First-principles data

| Crystal | System | Functional | Remark | Binding energy of the Mo 3d5/2 photoemission line (zero at the Fermi level, calibrated using one measured line) [eV] | Mo 3d5/2 BE shift from the substrate signal [eV] |
|---|---|---|---|---|---|
| pristine Mo(110) | surface Mo atom (bonded to 10 Mo, and to 2 C of the adsorbate; 0.1 Å above the adsorbate-free surface's top heavy atom) beside intact adsorbed C2H4, surface coverage 0.89 nm⁻² | PBEsol ΔSCF on r2SCAN+rVV10 geometries | at best metastable, as a reacted form is lower | 227.80 | -0.10 |